First-principles data

compound & symmetry & system & theory & remark & volume [Å³ per atom] \\
\hline
LaBiRuAlO6 & R3 & - & TM & - & 11.7 \\
AgSeF6 & Fm-3m & - & HSE & - & 18.6 \\
MgZn3Zr4Rh4 & I4mm & -2.4% uniaxial strain along [001] & r2SCAN+rVV10 & - & 16.4 \\
Hf2O & P-3m1 & - & GGA-PBEsol & - & 14.9 \\
ScAsTe & P4/nmm & - & r²SCAN & - & 22.4 \\
Mg2Cd5STe6 & R3m & - & GGA-PBEsol & - & 32.4 \\
Ti3TaIn2 & P4/mmm & at 10 GPa & GGA-PBEsol & - & 16.8 \\
LiZn2GaO4 & I-42m & - & PET-MAD-S 1.6 (machine-learned potential) & - & 11.3 \\
InAlO3 & P63/mmc & at 3 GPa & r²SCAN & - & 10.7 \\
HfCu2 & P6/mmm & +1.5% biaxial strain in the (0001) plane & HSE & - & 15.5 \\
Mn3N & P6_322 & - & r²SCAN & not the ground state & 11.5 \\
HfTiN2S & I4mm & - & SCAN+rVV10 & - & 18.0 \\
ordered Cd0.5Zn0.5Se & Pmn2_1 & - & r²SCAN & - & 25.6 \\
ordered Al0.5Ga0.5N & P4/mmm & - & r2SCAN+D3(BJ) & - & 8.8 \\
SiGeS4 & I41/a & - & r2SCAN+D3(BJ) & - & 21.5 \\
Ti2W3N5 & P-6m2 & - & GGA-PBEsol & - & 9.8 \\